DFT results

The reaction O-SiH2(NEt2)* + H2O + H2O → O-SiH2(OH)* + HNEt2 + H2O (co-reactant's ligand exchange; following O-H* + SiH2(NEt2)2 → O-SiH2(NEt2)* + HNEt2; the grafted Si is bonded to one O of the surface) on alpha-cristobalite SiO$_{2}$ (101) surface, single silanol coverage 4.9 /nm² (A = 1.63 nm² per surface cell) was studied in r²SCAN+rVV10 (remark: not checked against measurements), where its E$_{coads}$ of both molecules before reaction, negative = bound equals -1.14 eV, its overall reaction energy, from separated reactants to separated products equals -0.44 eV, its reaction energy from separated reactants to separated products, best site found equals -0.49 eV, its ΔE$_{rxn}$ from the separated reactants to the adsorbed products, prior to desorption equals -1.21 eV and its E$_{des}$ (both gaseous products together) equals 0.77 eV.